How well do first-principles methods describe SrZn5 (P6/mmm)?

Lattice constant c: calculated: DFT-PBEsol 4.18 Å; DFT (r2SCAN) 4.199 Å | lab: 4.283 Å (D2d)
Lattice constant a: calculated: DFT-PBEsol 5.424 Å; DFT (r2SCAN) 5.477 Å | lab: 5.549 Å (D2d)